DFT results

DD-r²SCANH predicts that Ca2Al2O5 (Ima2) has a DD-r2SCANH minimum direct gap minus fundamental gap of 0.00 eV.